First-principles data

Crystal; Symmetry; System; Theory; Remark; Result
orthorhombic disilicon dinitride oxide; -; diffusion of interstitial chlorine, singly negative; DFT-HSE06; -; migration barrier (along [0 0 1]) 0.58 eV
InSiTe₃; P3̄1m; -; r2SCAN+rVV10; -; "exfoliation energy 16.7 meV/Å²; exfoliation energy 72 meV/atom; layer ionisation energy 5.51 eV"
Hf₆CN₂; P3̄1m; (101̄0) surface, terminated by Hf₂N over Hf₂C; DFT-r2SCAN; -; tensile surface stress averaged over directions 1.7 N/m
HZO (HfZrO₄); Pc; Mg_Hf–Si_Hf pair, atomically ordered alloy; DFT-HSE06; -; "metastable transition level above valence band (-1/-2) 1.31 eV; metastable transition level below conduction band (-1/-2) 4.28 eV; metastable transition level above valence band (-2/-3) 5.36 eV; metastable transition level below conduction band (-2/-3) 0.23 eV"
zircon-type lutetium orthovanadate; -; N_O; r2SCAN with HSE06 band edges; -; "unpaired electrons (charge +1) 2; unpaired electrons (charge 0) 1; unpaired electrons (charge -1) 0.00"
AuSb₂S₂; P2₁/m; -; r2SCAN+rVV10; -; computed layer band gap 0.00 eV
Ca₂MnPt₃Ge₄; P4̄m2; (001) surface, terminated by a half-occupied layer of Ca over Ge and, on the other side, terminated by a half-occupied layer of Ca over Pt; DFT-r2SCAN; -; "mean surface energy 1.24 J/m²; mean tensile surface stress averaged over directions -0.7 N/m"
CdZn₄Se₅; R3m; Al_Zn, under growth conditions most conducive to the defect, on the 3a site at (0, 0, 0.2); r2SCAN with HSE06 band edges; -; formation energy with Fermi level in mid gap -0.22 eV
hafnium disulfide (HfS₂); Fd3̄m; Liᵢ, growth conditions giving the lowest defect formation energy; r2SCAN with HSE06 band edges; Its formation energy is below zero at every Fermi level, so either the crystal takes up this defect in bulk, or a competing phase that would limit it isn't listed; formation energy with Fermi level in mid gap -1.17 eV
2H-MoS2; P63/mmc; O on S's site next to Se on S's site; DFT-r2SCAN; -; binding energy (positive if they attract) (O_S(0) + Se_S(0) → O_S–Se_S(0)) 0.02 eV
Ba₂TeSe₂; I4/mmm; Sb_Se; r2SCAN+rVV10 with HSE06 band edges; further charges may be stable; emission width at 300 K (electron capture at charge 0) 0.31 eV
AgMg₂GaS₄; I4̄2m; (101) surface, terminated by a half-occupied layer of Ag over S, from the bulk band edges; DFT-HSE06; -; electron affinity 3.37 eV